- Lu3Pt2NiBi3 (Imm2): PET-OMat-S+D3(BJ) (machine-learned potential) lowest zone-center optical phonon frequency (negative if imaginary) 70.59 cm-1
- ScGaO3 (R-3): RPBE theoretical electronic band gap 4.48 eV
- 1T-titanium ditelluride: rev-vdW-DF2 N(E) within ~0.2 eV of EF 0.490 states/eV per atom, mean Fermi speed 4.178 10⁵ m/s
- Co2FeAl (110) surface (P4/mmm), 8.1 Å film: PBE N(E) within ~0.2 eV of EF 0.626 states/eV per atom, spin polarization P close to the Fermi level -33.83 %, largest single-site spin moment (m_max) 2.840 μB